| Compound | Symmetry | Theory | Volume [Å³/atom] |
|---|---|---|---|
| infinite-layer CuO2Sr | P4/mmm, tetragonal | MACE-MPA-0 (machine-learned potential) | 13.6 |